First-principles data

Within r2SCAN with semicore states, an O atom (bonded to 4 In at 2.10 to 2.21 Å) in In₂O₃ in the amorphous phase (pristine, quenched model 1) (remark: such values missed their lab check; a learned potential made the glass) is found to have a ¹⁷O QCC (C_Q) of 2.07 MHz.
An O atom (bonded to 1 In, 1 Ga and 2 Zn at 1.84 to 2.30 Å) in InGaZnO₄ in the amorphous phase (pristine, quenched model 1) was studied in r2SCAN (remark: such values missed their lab check; a learned potential made the glass), where its ¹⁷O QCC (C_Q) equals -3.56 MHz and its quadrupole asymmetry parameter η equals 0.49.
An O atom (bonded to 2 In, 1 Ga and 1 Zn; 3.17 Å from the defect) at an O vacancy (charge 0; the missing O was bonded to 2 In and 1 Ga; nearest metals In at 1.7 Å, In at 1.9 Å, Ga at 2.3 Å, In at 3.3 Å and In at 3.7 Å) in amorphous In-Ga-Zn oxide (In:Ga:Zn = 3:1:2) was studied in LAK on r2SCAN geometries (remark: such values missed their lab check; a learned potential made the glass; it may ionize in a larger cell; the sign means little, as η is near 1), where its ¹⁷O QCC (C_Q) equals -4.47 MHz.
Within r2SCAN, an O atom (bonded to 1 In and 3 Zn; 3.57 Å from the defect) at interstitial H (charge -1; as H on metal; nearest metals Zn at 1.8 Å, In at 1.8 Å, Zn at 3.0 Å, Ga at 3.0 Å and In at 3.0 Å) in amorphous 2:1:2 indium-gallium-zinc oxide (remark: such values missed their lab check; a learned potential made the glass; usually not the lowest form at this charge; includes a lasting rearrangement of the glass) is found to have a ¹⁷O QCC (C_Q) of -2.08 MHz and a quadrupole asymmetry parameter η of 0.63.
Within HSE06 on r2SCAN geometries, an O atom (bonded to 3 In and 1 Ga; 2.45 Å from the defect) at interstitial H (charge +1; as a hydroxyl; nearest metals Zn at 2.5 Å, Ga at 2.5 Å, In at 2.6 Å, Ga at 2.7 Å and In at 2.8 Å) in amorphous 2:1:1 indium-gallium-zinc oxide (remark: such values missed their lab check; a learned potential made the glass) is found to have a ¹⁷O QCC (C_Q) of -2.69 MHz.
Within LAK on r2SCAN geometries, an O atom (bonded to 4 In; to 5 In without the defect; 2.90 Å from the defect) at interstitial H (charge +1; as a hydroxyl; nearest metals In at 2.6 Å, In at 2.6 Å, In at 2.9 Å, In at 3.2 Å and Ga at 3.4 Å) in a-In-Ga-O (cation ratio In:Ga = 2:1) (remark: such values missed their lab check; a learned potential made the glass) is found to have a ¹⁷O QCC (C_Q) of -1.93 MHz.
Within LAK on r2SCAN geometries, an O atom (bonded to 4 Zn; 3.56 Å from the defect) at an O vacancy holding one H (charge -1; as H on metal; the missing O was bonded to 2 Ga and 1 Zn; nearest metals Zn at 1.6 Å, Ga at 1.8 Å, Zn at 3.0 Å, Ga at 3.2 Å and Zn at 3.3 Å) in a-Ga-Zn-O (cation ratio Ga:Zn = 1:2) (remark: such values missed their lab check; a learned potential made the glass; metals trap two of the electrons, and in HSE06 such forms are almost never as stable as charge +1) is found to have a ¹⁷O QCC (C_Q) of 4.17 MHz.
An O atom (bonded to 2 Ga and 2 Zn; 3.30 Å from the defect) at an O vacancy holding two H (charge 0; as two H on metals; the missing O was bonded to 2 In and 1 Ga; nearest metals In at 1.8 Å, Ga at 1.8 Å, In at 2.3 Å, Ga at 3.1 Å and Ga at 3.2 Å) in amorphous 1:3:2 indium-gallium-zinc oxide was studied in HSE06 on r2SCAN geometries (remark: such values missed their lab check; a learned potential made the glass), where its ¹⁷O QCC (C_Q) equals -2.35 MHz.
An O atom (bonded to 3 In and 1 Zn; 3.80 Å from the defect) at interstitial H (charge +1; as a hydroxyl; nearest metals Zn at 2.4 Å, Zn at 2.5 Å, Zn at 2.6 Å, Zn at 2.6 Å and Zn at 2.7 Å) in a-In-Zn-O (cation ratio In:Zn = 1:5) was studied in r2SCAN (remark: such values missed their lab check; a learned potential made the glass; includes a lasting rearrangement of the glass; the sign means little, as η is near 1), where its ¹⁷O QCC (C_Q) equals -2.51 MHz and its quadrupole asymmetry parameter η equals 0.97.
Within HSE06 on r2SCAN geometries, an O atom (bonded to 2 In and 2 Zn; to 2 In and 1 Zn without the defect; 3.01 Å from the defect) at interstitial H (charge -1; as a hydroxyl; nearest metals Ga at 2.5 Å, In at 2.7 Å, Ga at 2.8 Å, In at 3.0 Å and Zn at 3.1 Å) in amorphous 1:1:2 indium-gallium-zinc oxide (remark: such values missed their lab check; a learned potential made the glass; the structure isn't a minimum in HSE06; metals trap two of the electrons, and in HSE06 such forms are almost never as stable as charge +1; includes a lasting rearrangement of the glass) is found to have a ¹⁷O QCC (C_Q) of 2.62 MHz.
An O atom (bonded to 1 In and 3 Zn at 1.98 to 2.12 Å) in a-In-Zn-O (cation ratio In:Zn = 1:3) (pristine, quenched model 4) was studied in LAK on r2SCAN geometries (remark: such values missed their lab check; a learned potential made the glass; the sign means little, as η is near 1), where its ¹⁷O QCC (C_Q) equals 1.20 MHz.
An O atom (bonded to 4 In; 3.44 Å from the defect) at an O vacancy holding one H (charge +1; as H on metal; the missing O was bonded to 3 In; nearest metals In at 1.8 Å, In at 2.1 Å, In at 3.5 Å, In at 3.6 Å and In at 3.6 Å) in a-In-Zn-O (cation ratio In:Zn = 2:1) was studied in r2SCAN (remark: such values missed their lab check; a learned potential made the glass; includes a lasting rearrangement of the glass), where its ¹⁷O QCC (C_Q) equals -2.36 MHz and its quadrupole asymmetry parameter η equals 0.72.